Computed values

amorphous Sn62Al25Ga8Zr5 oxide by r2SCAN with HSE06's shift (remark: a learned potential made the glass) → calculated Tauc gap 2.80 eV, n (λ = 633 nm) 1.991
a-In2O3-ZnO-Ga2O3-GeO2 (35.4 mol% ZnO, 15.4 mol% Ga2O3 and 10.8 mol% GeO2, balance In2O3) by r2SCAN with HSE06's shift (remark: a learned potential made the glass) → n (λ = 633 nm) 2.034
amorphous Si39Sr39Ta22 oxynitride with 23% N by HSE06 (remark: a learned potential made the glass) → calculated energy gap including band tails 3.91 eV
Co86B9P5 metallic glass by r2SCAN (remark: a learned potential made the glass) → dens. 8.470 g/cc, mean coordination number 12.3, average bond length d_avg 2.450 Å, formation energy E_f 0.0353 eV per atom
amorphous Zn67Ga25In8 oxide by r2SCAN with HSE06's shift (remark: a learned potential made the glass) → n (λ = 633 nm) 2.010
amorphous SiO2-doped La2O3 (23 mol% SiO2) by r2SCAN with HSE06's shift (remark: a learned potential made the glass) → calculated Tauc gap 5.18 eV, n (λ = 633 nm) 2.034
a-Si0.92H0.08 (mass density 2.230 g cm⁻³) by r2SCAN+rVV10 (remark: a learned potential made the glass) → elastic modulus 105 GPa, average bond length d_avg 2.353 Å, formation energy E_f 0.261 eV per atom, calculated pressure 0.35 GPa
a-Si0.5Y0.33Al0.17O1.03N0.48 by r2SCAN with HSE06's shift (remark: a learned potential made the glass) → calculated Tauc gap 4.61 eV, n (λ = 633 nm) 1.866
amorphous Ge43Sn13Te39Se5 by r2SCAN+rVV10 (remark: a learned potential made the glass) → dens. 5.612 g/cc, elastic modulus 31.5 GPa, mean coordination number 3.17, average bond length d_avg 2.720 Å, formation energy E_f 0.0108 eV per atom
amorphous Al57Hf43 oxynitride with 12% N by r2SCAN with HSE06's shift (remark: a learned potential made the glass) → calculated Tauc gap 4.72 eV, n (λ = 633 nm) 1.950
amorphous Mo80Zr20 by r2SCAN (remark: a learned potential made the glass) → dens. 9.056 g/cc, mean coordination number 12.8, average bond length d_avg 2.955 Å, formation energy E_f 0.252 eV per atom
amorphous C65H30Si5 at 2.087 g/cm³ by r2SCAN+rVV10 (remark: a learned potential made the glass) → elastic modulus 174 GPa, mean coordination number 3.42, average bond length d_avg 1.550 Å, formation energy E_f 0.287 eV per atom, calculated pressure 5.4 GPa
a-Te45.9Si17S16.1As11Sb10 by HSE06 (remark: a learned potential made the glass) → calculated band gap excluding tail states 1.75 eV
a-Si0.62Al0.27Ca0.11O0.93N0.55 by r2SCAN+rVV10 (remark: a learned potential made the glass) → dens. 2.873 g/cc, elastic modulus 142 GPa, cation coordination number (mean) 4.29, average bond length d_avg 1.833 Å, formation energy E_f -2.34 eV per atom
a-Te48Ge31Se21 by r2SCAN+rVV10 (remark: a learned potential made the glass) → dens. 5.008 g/cc, elastic modulus 19.2 GPa, mean coordination number 2.65, average bond length d_avg 2.575 Å, formation energy E_f -0.0166 eV per atom
a-Hf0.66Si0.34O1.19N0.54 by r2SCAN with HSE06's shift (remark: a learned potential made the glass) → calculated Tauc gap 3.96 eV, n (λ = 633 nm) 2.103
amorphous Bi53Pb28Al19 oxide by r2SCAN+rVV10 (remark: a learned potential made the glass) → dens. 7.701 g/cc, elastic modulus 41.4 GPa, cation coordination number (mean) 4.57, average bond length d_avg 2.208 Å, formation energy E_f -1.64 eV per atom
amorphous Si81N19 at 2.513 g/cm³ by r2SCAN+rVV10 (remark: a learned potential made the glass) → elastic modulus 136 GPa, mean coordination number 3.81, average bond length d_avg 2.178 Å, formation energy E_f -0.0914 eV per atom, calculated pressure 0.58 GPa
a-Si0.68Mg0.26B0.06O0.77N0.63 by r2SCAN (remark: a learned potential made the glass) → static relative permittivity ε_r 7.34
a-SnO2-Ga2O3-ZnO (15.6 mol% Ga2O3 and 11.6 mol% ZnO, balance SnO2) by r2SCAN with HSE06's shift (remark: a learned potential made the glass) → n (λ = 633 nm) 2.037
a-Sn0.79Si0.21O2 by r2SCAN+rVV10 (remark: a learned potential made the glass) → dens. 5.685 g/cc, elastic modulus 110 GPa, cation coordination number (mean) 5.47, average bond length d_avg 2.001 Å, formation energy E_f -1.95 eV per atom
a-Te51As29Sb20 by r2SCAN with HSE06's shift (remark: a learned potential made the glass) → n (λ = 1550 nm) 4.752
a-SiO2-B2O3-Al2O3 (24.6 mol% B2O3 and 20.3 mol% Al2O3, balance SiO2) by r2SCAN with HSE06's shift (remark: a learned potential made the glass) → calculated Tauc gap 6.94 eV, n (λ = 633 nm) 1.484
amorphous In74W20Sn6 oxide by r2SCAN (remark: a learned potential made the glass) → static relative permittivity ε_r 18.0